DFT results

| Compound | Space group | System | Theory | Result |
|---|---|---|---|---|
| tetragonal Rh2 W1 | I4/mmm, no. 139 | - | MACE-MPA-0 (machine-learned potential) | Voigt–Reuss–Hill shear modulus 141.3 GPa; E_Hill 359.2 GPa; elastic tensor component C11 493.3 GPa; elastic tensor component C12 124.4 GPa; elastic tensor component C13 171.8 GPa; elastic tensor component C33 427.7 GPa |
| orthorhombic Co1 Fe5 Pt6 | Cmmm, no. 65 | - | PET-OMat-S (machine-learned potential) | Voigt–Reuss–Hill shear modulus 85.88 GPa; E_Hill 224.5 GPa; polycrystalline Poisson's ratio ν (Hill average) 0.307; polycrystalline longitudinal sound velocity 4.532 km/s; transverse elastic wave velocity in the polycrystal 2.392 km/s; θD^el 331.1 K |
| Na2H2Te | C2/c | - | AM05 | Voigt–Reuss–Hill shear modulus 9.38 GPa; E_Hill 24.11 GPa; polycrystalline Poisson's ratio ν (Hill average) 0.285; polycrystalline longitudinal sound velocity 3.275 km/s; transverse elastic wave velocity in the polycrystal 1.796 km/s |
| hexagonal Au1 Mn3 V2 | P6₃/mmc, no. 194 | in the Nb₂Mn₃Au lattice | MACE-MPA-0 (machine-learned potential) | Voigt–Reuss–Hill shear modulus 29.77 GPa; E_Hill 77.24 GPa; elastic tensor component C11 99.90 GPa; elastic tensor component C12 41.36 GPa; elastic tensor component C13 38.19 GPa; elastic tensor component C33 142.3 GPa |
| rhombohedral Ho1 In1 Se2 | R3̄m, no. 166 | - | PET-OMat-S (machine-learned potential) | Voigt–Reuss–Hill shear modulus 22.39 GPa; E_Hill 56.11 GPa; elastic tensor component C11 68.70 GPa; elastic tensor component C12 17.98 GPa; elastic tensor component C13 24.53 GPa; elastic tensor component C33 70.01 GPa |
| monoclinic C1 Mn2 P2 Sr2 | C2/m, no. 12 | - | PET-OMat-S (machine-learned potential) | Voigt–Reuss–Hill shear modulus 38.49 GPa; E_Hill 97.60 GPa; polycrystalline Poisson's ratio ν (Hill average) 0.268; polycrystalline longitudinal sound velocity 5.056 km/s; transverse elastic wave velocity in the polycrystal 2.847 km/s; θD^el 360.2 K |
| tetragonal Fe3 Ni4 W1 | I4/mmm, no. 139 | - | MACE-MPA-0 (machine-learned potential) | Voigt–Reuss–Hill shear modulus 110.9 GPa; E_Hill 283.6 GPa; elastic tensor component C11 309.4 GPa; elastic tensor component C12 182.8 GPa; elastic tensor component C13 145.5 GPa; elastic tensor component C33 359.9 GPa |
| Pt2Ag | I4/mmm | - | PET-OMat-S (machine-learned potential) | Voigt–Reuss–Hill shear modulus 52.26 GPa; E_Hill 142.6 GPa; elastic tensor component C11 297.6 GPa; elastic tensor component C12 100.1 GPa; elastic tensor component C13 144.8 GPa; elastic tensor component C33 211.9 GPa |
| cubic In1 Mn2 Pt1 | F4̄3m, no. 216 | - | MACE-MPA-0 (machine-learned potential) | Voigt–Reuss–Hill shear modulus 26.78 GPa; E_Hill 75.13 GPa; elastic tensor component C11 132.7 GPa; elastic tensor component C12 127.1 GPa; elastic tensor component C44 76.38 GPa; polycrystalline Poisson's ratio ν (Hill average) 0.403 |
| tetragonal Ga10 Nb1 Ni2 Ta1 Ti2 | I4/mmm, no. 139 | - | SevenNet-l3i5 (machine-learned potential) | Voigt–Reuss–Hill shear modulus 21.19 GPa; E_Hill 59.97 GPa; elastic tensor component C11 187.9 GPa; elastic tensor component C12 87.96 GPa; elastic tensor component C13 93.71 GPa; elastic tensor component C33 143.5 GPa |
| C6H2B2F2Se4 | P-1 | - | rVV10 | Voigt–Reuss–Hill shear modulus 5.52 GPa; E_Hill 14.51 GPa; polycrystalline Poisson's ratio ν (Hill average) 0.315 |
| Pd7Sn3 | C2/m | - | PET-OMat-S (machine-learned potential) | Voigt–Reuss–Hill shear modulus 34.41 GPa; E_Hill 94.97 GPa; polycrystalline Poisson's ratio ν (Hill average) 0.380; polycrystalline longitudinal sound velocity 4.059 km/s; transverse elastic wave velocity in the polycrystal 1.786 km/s; θD^el 233.7 K |